- surface reaction HCOOH(ads) → HCO(ads) + OH(ads) on CH2CHCH2-covered Ir(111) (2.9 CH2CHCH2 per nm²), simulation cell of 1.03 nm² in the surface plane: harmonic transition-state theory on optB88-vdW//rev-vdW-DF2 (remark: the same calculation in rev-vdW-DF2 missed its lab check on clean surfaces' barriers; any barrier to entering the layer is left out) log10 of the reaction probability per collision from the gas (300 °C, if the layer doesn't block it) -2.5
- HCOOH* → HCOO* + H* on Mo(321) precovered with 3.0 (CH3)3CN/nm², simulation cell of 1.67 nm² in the surface plane: harmonic transition-state theory on RPBE//rev-vdW-DF2 (remark: the layer has a lower arrangement that the search missed; counts from the reactant's rearranged layer; the search may have missed a lower arrangement of the layer; any barrier to entering the layer is left out) log10 of the reaction probability per collision from the gas (300 °C, if the layer doesn't block it) -10.6
- the reaction (CH3)3CNH2* → CH3C(CH2)(CH3)NH2* + H* on Ru(0001) precovered with 9.8 O per nm², 1.02 nm² cell: harmonic transition-state theory on optB88-vdW//rev-vdW-DF2 (remark: the same calculation in rev-vdW-DF2 missed its lab check on clean surfaces' barriers; any barrier to entering the layer is left out; may be too fast, as any rise to the separated fragments isn't counted) log10 of the reaction probability per collision from the gas (300 °C, if the layer doesn't block it) 0.0
- reaction Rh(cod)(Cp)* → Rh(cyclo[CH2CH2CHCHCH2CHCHCH])(Cp)* + H* on Rh(211) precovered with 7.9 O per nm², 1.78 nm² cell, cod: 1,5-cyclooctadiene: harmonic transition-state theory on rev-vdW-DF2 (remark: this method missed its lab check on clean surfaces' barriers; the barrier may be too high, as the path starts above the reactants' lowest state; the layer rearranges into a higher form than its reference, and a lower one may exist; may be too fast, as any rise to the separated fragments isn't counted) log10 of the reaction probability per collision from the gas (300 °C, if the layer doesn't block it) -5.1